First-principles data

r2SCAN run on ordered Zr0.5Ti0.5O2 (100) surface [C2/m], 10.1 Å thick finished: IP = 6.23 eV
r2SCAN+D3(BJ) run on aluminum oxychloride [Pmmn], isolated sheet, 3-layer finished: IP = 8.22 eV
HSE06 run on Sr2ZrTiO6 [I4/m], (100) surface, 11.4 Å film finished: IP = 7.02 eV
PBE run on GaAl2P3 (11-20) surface [P3m1], 7.7 Å thick finished: IP = 5.66 eV
PBEsol run on HfZrO4 [P21], (001) surface, 10.5 Å film finished: IP = 3.82 eV
HSE06 run on potassium phosphide (0001) surface [P6_3/mmc], 20.3 Å thick finished: IP = 2.41 eV
PBE+D3(BJ) run on BeZnO2 (110) surface [I-42d], 9.0 Å thick finished: IP = 6.32 eV
PBE run on wurtzite cadmium sulfide (11-20) surface [P6_3mc], 6.3 Å thick finished: IP = 6.09 eV [experimental value: CdS (P63mc): ionisation energy 7.21 eV]
SCAN run on stishovite (silica) [P4_2/mnm], (110) face, 14.8 Å thick finished: IP = 8.28 eV [experimental value: SiO2 (amorphous): ionisation energy 9.4 eV]
PBEsol run on layered hexagonal AlN [P63/mmc], (0001) surface, 8.4 Å film finished: IP = 5.46 eV [experimental value: AlN (P63mc): ionisation energy 9.5 eV (air-exposed epitaxial film, unchanged after sputter and anneal, synchrotron ARUPS)]
LDA run on rock-salt SrS [Fm-3m], (001) surface, 11.8 Å film finished: IP = 4.74 eV
PBE+D3(BJ) run on ordered Mg0.5Zn0.5O (11-20) surface [R3m], 9.7 Å thick finished: IP = 5.59 eV
vdW-DF-cx run on CuInSTe [R3m], (11-20) surface, 8.4 Å film finished: IP = 4.92 eV
revTPSS run on chalcopyrite cadmium germanium arsenide (110) surface, 4.2 Å thick finished: IP = 5.37 eV
r2SCAN run on A-type lutetium oxide (10-11) surface [P-3m1], 8.1 Å thick finished: IP = 5.72 eV
LDA run on MgCd3Te4 [R3m], (11-20) surface, 6.9 Å film finished: IP = 5.45 eV